First-principles data

Formula  Symmetry  Case  Theory  Binding energy of a single interstitial Cd atom [eV]  Effective volume of one added cadmium atom [Å3]  Change in the cell's net magnetic moment due to a single cadmium interstitial [μB]
cadmium zinc telluride (Cd7ZnTe8)  F-43m, No. 216  Cd_i  r2SCAN+rVV10  -1.81  21.6  0.00